DFT results

Rb3Ba3SbAs2 (space group P-62m)
functional: r²SCAN+rVV10
theoretical density: 4.34 g/cm^3
cohesive energy per atom: 2.95 eV atom⁻¹

BiSn2Se3Br (space group Cm)
functional: r²SCAN+rVV10
theoretical density: 5.86 g/cm^3
ΔE vs. competing phases: 56 meV/atom
cohesive energy per atom: 3.21 eV atom⁻¹

Y3Ru2Ge3 (space group Cmcm)
functional: r2SCAN
theoretical density: 7.10 g/cm^3
ΔE vs. competing phases: 5 meV/atom
cohesive energy per atom: 5.42 eV atom⁻¹
electronic density of states at the Fermi level N(E_F): 0.38 per eV per atom

SrSi(PO4)2 (space group P-3)
functional: r2SCAN
theoretical density: 3.72 g/cm^3
ΔE vs. competing phases: 14 meV/atom
cohesive energy per atom: 5.80 eV atom⁻¹

K2LiNbO4 (space group C2/m)
functional: r2SCAN
theoretical density: 2.98 g/cm^3
ΔE vs. competing phases: 7 meV/atom
cohesive energy per atom: 5.10 eV atom⁻¹

LaAl (space group Cmcm)
functional: PBE
theoretical density: 5.19 g/cm^3
ΔE vs. competing phases: -17 meV/atom
cohesive energy per atom: 4.24 eV atom⁻¹
electronic density of states at the Fermi level N(E_F): 0.43 per eV per atom
experiment: density = 5.145 g/cm³ (X-ray density)

SrPb2O3 (space group P213)
functional: r2SCAN
theoretical density: 6.99 g/cm^3
ΔE vs. competing phases: 159 meV/atom
cohesive energy per atom: 4.32 eV atom⁻¹

TlF (space group Fm-3m)
functional: rev-vdW-DF2
theoretical density: 8.45 g/cm^3
experiment: TlF (Pbcm): density = 8.36 g/cm³ (293 K)